Simulation summary

We ran r2SCAN with semicore states on a Zn atom (bonded to 3 O at 1.88 to 1.99 Å) in amorphous In-Zn-O with In:Zn = 1:3 (defect-free, quenched sample 4) (remark: such values missed their lab check; a learned potential made the glass) and found that its quadrupole coupling C_Q of ⁶⁷Zn is 50.0 MHz.
When a Zn atom (bonded to 4 O at 1.92 to 2.04 Å) in low-density a-InGaZnO4 model with ρ = 4.75 g·cm⁻³ (defect-free, quenched sample 5) is calculated with r2SCAN (remark: such values missed their lab check; a learned potential made the glass), the quadrupole coupling C_Q of ⁶⁷Zn is 30.3 MHz and the field-gradient asymmetry η is 0.62.
When a Zn atom (bonded to 4 O at 1.87 to 2.17 Å) in amorphous In-Zn oxide (In:Zn = 1:1) (defect-free, quenched sample 4) is calculated with r2SCAN with semicore states (remark: such values missed their lab check; a learned potential made the glass; the sign means little, as η is near 1), the quadrupole coupling C_Q of ⁶⁷Zn is 23.8 MHz.
We ran LAK on r2SCAN geometries on a Zn atom (bonded to 4 O at 1.93 to 2.09 Å) (the lower in coupling of 2 such) in amorphous In-Ga-Zn-O (In:Ga:Zn = 1:1:2) (defect-free, quenched sample 6) (remark: such values missed their lab check; a learned potential made the glass) and found that its quadrupole coupling C_Q of ⁶⁷Zn is 18.5 MHz.